DFT results

G0W0 from r2SCAN predicts that Zn2OS (space group I-42d) (start: r²SCAN) has a smallest direct energy gap from single-shot GW with r²SCAN orbitals and eigenvalues of 2.84 eV and a ΔEg (direct minus fundamental, G0W0 from r²SCAN) of 0.00 eV.

DD-r2SCANH with spin-orbit coupling predicts that Ca2In2O5 (space group Pnma) has a calculated VBM–CBM gap of 3.74 eV.

r2SCAN gives Zn3Ga2Ge3N8 (103) (space group P-4) (remark: may be polar) a surface energy per unit area of 2.38 J/m^2.

r2SCAN gives LiTi4N4 (space group I4/m) a cell volume per atom of 10.5 Å3/atom.

r2SCAN predicts that CdGa2Se2S2 (space group C2) has a ΔEf of -0.80 eV per atom.

r2SCAN+rVV10 predicts that RbBaPS4 (space group Pnma) has a bulk modulus B0 of 24 GPa.

r2SCAN+rVV10 predicts that FeCH3PO3·H2O (space group P2_1) has a cell volume per atom of 9.6 Å3/atom.

r2SCAN predicts that the (11-2) surface of SmNi2Sn2 (space group P21/m) (no spin) has a surface energy per unit area of 1.17 J/m^2.

r2SCAN gives Cu3Ga (space group Pm-3m) a ΔEf of -0.10 eV per atom.

r2SCAN+rVV10 gives NaSc3Se4 (space group P63/mmc) a volumetric mass density of 4.58 g/cm^3, a signed distance to the hull of all other phases (positive above) of 25 meV/atom, a cohesive energy (E_coh) of 4.90 eV per atom and a total DOS at the Fermi energy of 0.45 per eV per atom.

r2SCAN gives Mg2HgCdS4 (101) (space group I-42m) a surface energy per unit area of 0.66 J/m^2.

r2SCAN predicts that La3O3(PO4) (space group C2/m) has a volumetric mass density of 5.26 g/cm^3, a signed distance to the hull of all other phases (positive above) of -27 meV/atom and a cohesive energy (E_coh) of 6.69 eV per atom.

r2SCAN+rVV10 gives Cu2HgSiTe2Se2 (001) (space group C2) a surface energy per unit area of 0.49 J/m^2.

r2SCAN gives Cu2HgSnSe2S2 (space group C2) a formation energy E_f of the most favorable swap defect between two different elements of 0.18 eV.

PBEsol gives Ni7PdSi8 (space group P-1) a bulk modulus B0 of 183 GPa.

r2SCAN gives a neutral N vacancy defect in NaCa3VN4 (space group P-1) (at the N-rich extreme) an E_f of 3.34 eV.

r2SCAN gives Hf4C3As (space group P6_3/mmc) a volumetric mass density of 12.13 g/cm^3, a signed distance to the hull of all other phases (positive above) of -1 meV/atom, a cohesive energy (E_coh) of 7.50 eV per atom and a total DOS at the Fermi energy of 0.20 per eV per atom.

r2SCAN0 predicts that Ba15LuHf16O48 (space group Cm) has a calculated VBM–CBM gap of 0.00 eV.

r2SCAN predicts that SrNi3B (space group P6/mmm) has a volumetric mass density of 5.73 g/cm^3, a signed distance to the hull of all other phases (positive above) of 176 meV/atom, a cohesive energy (E_coh) of 4.45 eV per atom and a total DOS at the Fermi energy of 0.41 per eV per atom.

r2SCAN+rVV10 predicts that LaScGa (space group P4/nmm) has a modulus of elasticity in shear of 21 GPa and an elastic modulus of 55 GPa.

HSE06 predicts that Ga9As8N (space group P1) has a magnetic moment of 0.00 μ_B/atom.

r2SCAN+rVV10 gives AgZnGaTe3 (space group C222) a magnetic moment of 0.00 μ_B/atom.

r2SCAN+rVV10 gives LuMoO4 (space group C2/c) a largest atom-resolved magnetic moment of 0.46 μ_B, a saturation magnetisation μ_0M_s of 0.00 T and a lowest energy among non-FM spin configurations, referenced to FM of -2 meV per magnetic atom.

r2SCAN gives Zr4PtGa (201) (space group P4/mcc) a WF of 3.71 eV.

r2SCAN predicts that CaY2NS2 (space group P-3m1) has a magnetic moment of 0.00 μ_B/atom.

r2SCAN predicts that Tm2AlTe (space group Cmcm) has a ΔEf of -1.00 eV per atom.

r2SCAN gives the (11-20) surface of RbBS2 (space group R-3c) a surface energy per unit area of 0.25 J/m^2.

the study of a defect (r2SCAN, against HSE06's band edges) predicts that the Ag interstitial in delafossite copper aluminum oxide (space group R-3m) has a defect formation enthalpy at mid-gap EF under the growth conditions most favourable to the defect of 4.28 eV and an interstitial E_f at EF = Eg/2 (elemental chemical potential) of 4.28 eV.

r2SCAN predicts that Ga7Al24RuN32 (space group Cm) has a cell volume per atom of 10.7 Å3/atom.

r2SCAN gives Ni2HfGe (space group Fm-3m) a cell volume per atom of 13.6 Å3/atom.

r2SCAN predicts that Ti3P-type Nb3Si (120) (space group P4_2/n) has a surface energy per unit area of 2.45 J/m^2.

r2SCAN gives Ba6CuAg (space group P-31c) a cell volume per atom of 53.9 Å3/atom.